Calculated properties

With GLLB-SC, we obtain for zinc-blende AlAs in F-43m (+1.6% biaxial strain in the (110) plane) a calculated smallest direct gap of 2.956 eV. Experimentally, unstrained AlAs (zincblende, F-43m) has a smallest direct gap of 2.95 eV (300 K).
With DFT-PBE, we obtain for YGaAlN3 in Cm, monoclinic (under uniaxial strain of +3% in the [100] direction, other dimensions fixed) a calculated smallest direct gap of 2.501 eV.
With DFT-r2SCAN, we obtain for In2AlAs3 in I-4m2, tetragonal (ε_[110] = -2%, uniaxial) a calculated smallest direct gap of 0.732 eV.
Calculations on SnGe2Si3N8 in Pm (at 10 GPa) with HSE06@PBE yield a calculated smallest direct gap of 4.197 eV.